Simulation summary

* ZrP2O6F2 in P-3m1: r2SCAN+D4 bulk modulus B 38 GPa
* HgZn2S3 in Fdd2: r²SCAN bulk modulus B 71 GPa
* TaPtTe5 in Cmcm: r2SCAN+D4 bulk modulus B 35 GPa
* TiNiGe in Pnma: r²SCAN bulk modulus B 172 GPa
* MnCr2Se4 in C2/m: r²SCAN bulk modulus B 62 GPa
* Y3Te2 in Pnma: r2SCAN+rVV10 bulk modulus B 68 GPa
* YPdAl in Pnma: r²SCAN bulk modulus B 103 GPa
* YNi2Al3 in P6/mmm: r²SCAN bulk modulus B 123 GPa
* Mg5Au2Cd4 in Pbam: r²SCAN bulk modulus B 60 GPa
* KCaAs in P4/nmm: r2SCAN+rVV10 bulk modulus B 25 GPa
* TiNiSi-type TiPtGe: r²SCAN bulk modulus B 186 GPa
* Ta11PdSi24 in C2: r²SCAN bulk modulus B 191 GPa